[DFT-r2SCAN] TaInBa4O8 (space group Cmmm): bulk modulus B_0 = 111 GPa
[r²SCAN+rVV10] MnSbSe4 (space group C2/m): density ρ = 5.70 g/cm³, energy relative to the most stable decomposition products = 39 meV/atom, cohesive energy of the solid = 3.27 eV per atom, DOS at the Fermi level = 0.26 per eV per atom
[DFT-r2SCAN] Ga7AuCu8O16 (space group P1): shear modulus = 30 GPa, tensile modulus = 79 GPa
[derived from r²SCAN, and from the RPA on the lowest face (on RPBE's orbitals, with r²SCAN's relaxation)] Ba2(O2)F2 (space group C2/m): K_Ic (Griffith, RPA) = 0.252 MPa √m
[DFT-HSE06] Ga2CaTe4 (space group Cccm): calculated min. direct gap = 1.22 eV
[DFT (LDA)] AlCrNb (space group Amm2): ΔH_f = -0.17 eV per atom
[DFT-r2SCAN] La3RuTl (space group P63/m), neutral La vacancy, La-rich: formation energy E_f = 2.25 eV
[DFT-HSE06] ZnZrN2 (space group Pna21): calculated band gap = 3.71 eV
[r²SCAN+U] VHfO4 (space group C2/m), (010) facet: H adsorption energy at an anion site = -0.74 eV
[DFT-r2SCAN] Hf5Si3N (space group P6_3/mcm), Co interstitial: binding energy of an extra cobalt atom to the host lattice = -2.31 eV, V(host + one Co atom) − V(host) = 13.3 Å³, M_tot(host cell + one Co atom) − M_tot(host cell) = 0.00 μB
[DFT-r2SCAN] Pt7Sc (space group Fm-3m): bulk modulus B_0 = 242 GPa
[DFT-r2SCAN] Nb3GeN (space group Cmcm), (130) facet: surface formation energy = 1.41 J/m2
[DFT-r2SCAN] FeGe15Te8Se8 (space group P1): bulk modulus B_0 = 29 GPa
[DFT-r2SCAN] zirconium digermanide (space group Cmcm), F interstitial: V(host + one F atom) − V(host) = 15.4 Å³, M_tot(host cell + one F atom) − M_tot(host cell) = 0.00 μB
[r²SCAN+rVV10] HfSc8N6 (space group R-3): ΔH_f = -1.79 eV per atom
[DFT-r2SCAN] TaNb3Se2 (space group C2/m), (001) surface: r2SCAN-calculated hydrogen adsorption energy ΔE_H = -0.28 eV, r2SCAN-calculated chlorine adsorption energy ΔE_Cl = -1.50 eV, r2SCAN adsorption energy of H relative to that of Cl = 1.22 eV
[DFT-r2SCAN] Ga2Y4O (space group P2_1/m): bulk modulus B_0 = 62 GPa
[r²SCAN+D4] Bi2Sb2S3 (space group R-3m): bulk modulus B_0 = 32 GPa
[r²SCAN+rVV10] AlZnON (space group Pmn2_1): cell volume per atom = 10.9 Å³ per atom
[r²SCAN+rVV10] Sn5Se2I6 (space group C2/m): density ρ = 5.49 g/cm³, energy relative to the most stable decomposition products = 8 meV/atom, cohesive energy of the solid = 2.92 eV per atom
[optB86b-vdW] Pb3B2O6 (space group C2/m): ΔH_f = -1.84 eV per atom
[the study of doping limits (r²SCAN, against HSE06's band edges)] MgZrO3 (space group R-3): p-type Fermi level limit above E_v = 2.26 eV, E_C − E_F at the n-type doping limit = 0.901 eV
[DFT-r2SCAN] AlCuP2S6 (space group P2_1/c): vertical energy gap from the conduction band edge to the next band up = 0.22 eV, minimum VB1–VB2 splitting over states near the VBM = 0.00 eV, lowest hole effective mass in any crystal direction = 0.82 mₑ, largest principal effective mass of holes = 12.72 mₑ, abs(E_v↑ − E_v↓) = 0.00 eV, energy separation to the next band at the valence band maximum = 0.06 eV
[DFT-r2SCAN] Pd2SrLiAs2 (space group P-3m1): ΔH_f = -0.86 eV per atom